DFT results

r2SCAN run on N on O's site near the interface of amorphous Al2O3 on amorphous InGaZn4O7, 2.2 Å into the amorphous InGaZn4O7 from interface 1, at a site bonded to 4 Zn (remark: one site in one model; a metastable level in HSE06; the glass itself may hold the carrier; the same calculation in HSE06 missed its lab check) finished: (+1/0) charge transition level above the a-InGaZn4O7 VBM = 0.07 eV